tetragonal Al4CoRh5 (space group #123)
functional: PBEsol
cell parameter a: 2.950 Å
cell parameter along the c axis: 14.92 Å
D_calc: 8.713 g/cm³
mean NN distance: 2.547 Å
shortest interatomic contact: 2.528 Å